HSE06+D3 predicts that a 2D form of Li$_{2}$TeCl$_{6}$ [P-31m] (1 monolayer) has a calculated minimum direct energy gap of 3.925 eV and a directional harmonic mean hole mass ⟨1/m$_{h}$*⟩⁻¹ of 3.316 m0.